First-principles data

| formula | case | method | remark | shortest F–Hf bond length [angstrom] | longest F–Hf bond length [angstrom] |
|---|---|---|---|---|---|
| fluorinated m-HfO2(-111) slab with 18.3 F atoms per nm² of surface | surface F atom (bonded to 3 Hf; 3.6 Å below the adsorbate-free surface's top heavy atom; one of 2 alike) beside intact adsorbed AlMe3, adsorption density 0.76 nm⁻² | r2SCAN+rVV10 | the surface is metastable, as it has a lower form; partly dissociated, with a bond stretched by over 18%; at best metastable, as a reacted form is lower; a bond of the surface opens | 2.15 | 2.51 |